Simulation summary

reduced-density amorphous InGaZnO4 (ρ = 5.24 g cm⁻³), O atom (neighbours Ga at 1.85 Å (which has 4 O), Zn at 1.91 Å (3 O), Zn at 2.06 Å (4 O), Zn at 2.08 Å (3 O); 3.04 Å from the defect) at an O vacancy (charge 0; the missing O was bonded to 1 Ga and 3 Zn; nearest metals Ga at 1.6 Å, Zn at 1.7 Å, Zn at 2.5 Å, Zn at 2.6 Å and Zn at 3.7 Å) | r2SCAN with half a core hole (remark: such values missed their lab check; a learned potential made the glass) | E_onset(with defect) − E_onset(without defect) for the same atom's O K-edge absorption: -0.09 eV | O K-edge NEXAFS centroid shift referenced to the same atom without the defect: 0.03 eV